Simulation summary

When ScHf3O2S2 (space group #156) is calculated with r2SCAN, the density of states within about 0.2 eV of the Fermi level is 0.551 states/eV per atom. When NbTi2AlB (space group P4/mmm) is calculated with HSE06, the lowest optical phonon at the zone centre (negative if imaginary) is 171.4 cm⁻¹.